Calculated properties

DFT-r2SCAN gives Ta2V3Si [P6_3/mmc] a density of 10.32 g/cc, an E_coh per atom of 6.14 eV/atom and a total DOS at the Fermi energy of 0.90 per eV per atom. DFT-r2SCAN gives Lu3Pd3Tl2Ga [Amm2] a density of 11.98 g/cc, a formation energy ΔEcp relative to the most competing phases of 4 meV/atom, an E_coh per atom of 4.34 eV/atom and a total DOS at the Fermi energy of 0.63 per eV per atom. DFT-r2SCAN gives YCr2Si2C [P4/mmm] (treated as non-magnetic) a density of 5.36 g/cc, an E_coh per atom of 5.07 eV/atom and a total DOS at the Fermi energy of 0.66 per eV per atom. r2SCAN+rVV10 gives KSnP [R-3m] a density of 3.61 g/cc and an E_coh per atom of 3.10 eV/atom. r2SCAN+rVV10 gives AgCoP2Se6 [P2/c] a density of 5.24 g/cc, a formation energy ΔEcp relative to the most competing phases of -9 meV/atom and an E_coh per atom of 3.37 eV/atom. DFT-r2SCAN predicts that TaMn6Ir6 [Cmmm] has a density of 14.83 g/cc, a formation energy ΔEcp relative to the most competing phases of 37 meV/atom, an E_coh per atom of 5.87 eV/atom and a total DOS at the Fermi energy of 0.38 per eV per atom. DFT-r2SCAN gives monoclinic InGaO3 a density of 6.26 g/cc, a formation energy ΔEcp relative to the most competing phases of -1 meV/atom and an E_coh per atom of 4.72 eV/atom. r2SCAN+rVV10 gives K2AgBSe4 [P-1] a density of 3.72 g/cc, a formation energy ΔEcp relative to the most competing phases of 66 meV/atom and an E_coh per atom of 3.42 eV/atom. r2SCAN+U predicts that CsNiO2 [P-1] has a density of 4.26 g/cc. r2SCAN+rVV10 predicts that RbYbSe2 [R-3m] has a density of 5.83 g/cc, a formation energy ΔEcp relative to the most competing phases of -20 meV/atom, an E_coh per atom of 3.93 eV/atom and a total DOS at the Fermi energy of 0.77 per eV per atom. DFT-r2SCAN gives ZnNiO2 [P4/mmm] a density of 6.92 g/cc, a formation energy ΔEcp relative to the most competing phases of 56 meV/atom and an E_coh per atom of 4.30 eV/atom. DFT-r2SCAN predicts that LiB3C [P4/mbm] has a density of 1.95 g/cc, a formation energy ΔEcp relative to the most competing phases of 120 meV/atom, an E_coh per atom of 5.77 eV/atom and a total DOS at the Fermi energy of 0.00 per eV per atom. r2SCAN+rVV10 predicts that PbC8Bi [Pmmm] has a density of 5.46 g/cc, an E_coh per atom of 6.60 eV/atom and a total DOS at the Fermi energy of 0.166 per eV per atom. DFT-r2SCAN gives K2NpF6 [P-62m] a density of 5.22 g/cc, a formation energy ΔEcp relative to the most competing phases of 9 meV/atom and an E_coh per atom of 4.91 eV/atom. r2SCAN+rVV10 predicts that CsSrP [P4/nmm] has a density of 3.65 g/cc, a formation energy ΔEcp relative to the most competing phases of -58 meV/atom and an E_coh per atom of 3.02 eV/atom. DFT-PBE predicts that Ta2Ni3Si Laves phase has a density of 11.99 g/cc, a formation energy ΔEcp relative to the most competing phases of 42 meV/atom, an E_coh per atom of 6.32 eV/atom and a total DOS at the Fermi energy of 1.35 per eV per atom. DFT-r2SCAN predicts that Sr3Mn2As2F4 [R-3m] has a density of 4.65 g/cc and an E_coh per atom of 4.62 eV/atom. DFT-r2SCAN gives SiTe4 [P-4] a density of 4.86 g/cc, a formation energy ΔEcp relative to the most competing phases of 94 meV/atom and an E_coh per atom of 2.72 eV/atom. r2SCAN+rVV10 gives Hf7O8N4 [P1] a density of 10.58 g/cc and a formation energy ΔEcp relative to the most competing phases of 28 meV/atom. DFT-r2SCAN gives Tc2OsBe3 [P6_3/mmc] a density of 10.40 g/cc, a formation energy ΔEcp relative to the most competing phases of 89 meV/atom, an E_coh per atom of 5.59 eV/atom and a total DOS at the Fermi energy of 0.27 per eV per atom. DFT-r2SCAN gives ReAlGe [I4mm] a density of 11.13 g/cc and an E_coh per atom of 5.27 eV/atom. r2SCAN+rVV10 predicts that MnBe2P2 [I-42d] has a density of 3.17 g/cc and an E_coh per atom of 4.05 eV/atom. r2SCAN+U+rVV10 gives CsFe2Cl7 [I4/mmm] a density of 3.42 g/cc. DFT-r2SCAN gives CaNi2Si5 [P4mm] a density of 4.18 g/cc, an E_coh per atom of 4.73 eV/atom and a total DOS at the Fermi energy of 0.25 per eV per atom.